Calculated properties

DFT (PBE) gives a (100)-oriented monoclinic GaAlO3 surface (11.8-Å-thick slab) a VBM depth below vacuum of 6.8 eV.
rSCAN gives a (10-10)-oriented wurtzite indium(III) nitride surface in P63mc, hexagonal (12.4-Å-thick slab) a VBM depth below vacuum of 5.3 eV.
DFT (PBE) predicts that the (010) surface of PbGeSSe in Pmn21 (11.5 Å film) has a VBM depth below vacuum of 3.8 eV.
PBE+D3(BJ) predicts that a nanosheet of Zr2SnPtS8 in C2/m, monoclinic (2 ML) has a VBM depth below vacuum of 6.4 eV.
DFT (PBE) gives a film with its surfaces parallel to the (110) planes of InP (indium(III) phosphide) (thickness ~13 Å, N replacing the outermost P atoms) a VBM depth below vacuum of 4.8 eV.
r2SCAN meta-GGA predicts that a (100)-oriented ordered Ge0.5Si0.5O2 surface in C2/m, monoclinic (8.7-Å-thick slab) has a VBM depth below vacuum of 6.6 eV.
vdW-DF-C09 gives a (11-20)-oriented Sn2Si3C2Ge3 surface in R3m, rhombohedral (3.7-Å-thick slab) (remark: doubtful) a VBM depth below vacuum of 4.5 eV.
DFT (PBE) predicts that the (11-20) surface of ScAlN2 in R3m (6.6 Å film) has a VBM depth below vacuum of 4.3 eV.
PBE0@PBE predicts that a nanosheet of W2MoS3Se3 (remark: doubtful) has a VBM depth below vacuum of 5.9 eV.
DFT (PBEsol) gives a (11-20)-oriented Cd2HgSeTe2 surface in P3m1, trigonal (6.7-Å-thick slab) a VBM depth below vacuum of 5.2 eV.
PBE+D4 predicts that the (010) surface plane of Au2S3 (digold trisulfide) in Fdd2, orthorhombic (3.5-Å-thick slab) has a VBM depth below vacuum of 5.3 eV.
HSE06@PBE gives the (100) surface plane of ZrO2 (zirconium oxide) in Pca21, orthorhombic (5.3-Å-thick slab) a VBM depth below vacuum of 8.6 eV.
HSE06@PBE gives a sheet of MoSSe in P-3m1 (4 layers) a VBM depth below vacuum of 4.7 eV.
DFT-LDA gives a (11-20)-oriented Al3P2As surface in P3m1, trigonal (5.9-Å-thick slab) a VBM depth below vacuum of 5.7 eV.
HSE06 hybrid DFT gives a nanosheet of Bi5SbTe3Se6 (remark: doubtful) a VBM depth below vacuum of 5.7 eV.
HSE06@PBE predicts that a (010)-oriented AgTlTe surface in Pnma, orthorhombic (4.8-Å-thick slab) has a VBM depth below vacuum of 4.3 eV.
DFT (PBEsol) predicts that a (0001)-oriented hexagonal trisodium bismuthide surface in P63/mmc, hexagonal (19.3-Å-thick slab) has a VBM depth below vacuum of 2.8 eV.
PBE0@PBE predicts that a (11-20)-oriented AuAgI2 surface in R3m, rhombohedral (9.1-Å-thick slab) (remark: doubtful: the cells may differ in a second way, such as a distortion that only some of them made, so their differences needn't come from the stated change) has a VBM depth below vacuum of 6.7 eV.
r2SCAN+D3(BJ) gives a nanosheet of BiSbSeTe2 in C2/m, monoclinic (1 ML) a VBM depth below vacuum of 5.3 eV.
DFT (PBE) predicts that the (010) surface of GaAl2PAs2 in Imm2 (18.0 Å film) has a VBM depth below vacuum of 5.3 eV.
HSE06 hybrid DFT gives a substitutional zirconium impurity at the hafnium site in a sheet of HfNCl (hafnium chloronitride) (sublattice concentration 1/8) a VBM depth below vacuum of 7.4 eV.
HSE06 hybrid DFT predicts that a film with its surfaces parallel to the (001) planes of CaO (calcia) (≈14-Å-thick layer) has a VBM depth below vacuum of 5.1 eV.
RPBE predicts that the (11-20) surface of TaSi3C4 in P3m1 (6.3 Å film) has a VBM depth below vacuum of 4.4 eV.
DFT (PBE) gives a nanosheet of GeAsSe a VBM depth below vacuum of 5.6 eV.